1. zinc telluride, +1.5% (111) biaxial strain: hybrid DFT (HSE06) calculated Eg^dir 2.026 eV; vs measured: unstrained ZnTe (sphalerite, F-43m): band gap 2.25 eV (at Γ)
2. MgMnPt2 [Cmmm]: DFT (PBEsol) (remark: doubtful: it relaxed to a cell whose proportions differ from the given one's by over 8%) DOS near EF (about ±0.4 eV) 0.404 states/eV per atom, DOS spin polarization near EF 3.51 %, ω_max(Γ) of the simulation cell 310.0 cm^-1, largest single-site spin moment (m_max) 3.790 Bohr magnetons
3. NbPt [P4/mmm]: DFT (r2SCAN) formation energy per atom -0.72 eV atom⁻¹
4. lithium aluminum disulfide [P-4m2]: DFT (LDA) c33 73.17 GPa, c44 23.05 GPa, ν (Hill average) 0.327, longitudinal sound velocity vl (polycrystalline) 6.242 km/s, isotropic aggregate VS 3.168 km/s, θD from elastic constants 397.2 K
5. Sc4RhPd3 [P4/mmm]: DFT (LDA) (remark: doubtful: it includes the strain energy of another functional's geometry) formation energy per atom -0.94 eV atom⁻¹
6. ordered FrCl0.25Br0.75 [Pm-3m]: vdW-DF2 lowest zone-center optical phonon frequency (negative if imaginary) 18.13 cm^-1
7. Sn2AsPS6 [R3]: rVV10 electron effective mass m* 0.41 m0
8. CdSnS2 [C2/m], +1.2% (001) biaxial strain: hybrid DFT (HSE06) calculated electronic band gap 0.32 eV